Computed values

compound & symmetry & theory & result \\
\hline
Mn3HF5 & Pmn21 & r2SCAN+U & largest altermagnetic splitting 0.32 eV; mean altermagnetic splitting 0.058 eV; lead of the best altermagnetic order over the best other 0.0 meV per magnetic atom \\
TlBi$_2$O$_4$Br & P4/mmm & an optimally tuned hybrid with spin-orbit coupling & computed band gap 2.59 eV \\
Zn3MnS4 & P3m1 & DFT-r2SCAN & density 3.93 g/cm³; energy above competing phases 8 meV/atom; cohesive energy 3.44 eV/atom \\
Tl$_2$Hg$_3$Ge$_2$Te$_8$ & P222 & r2SCAN+rVV10 & magnetic moment 0.00 μB/atom \\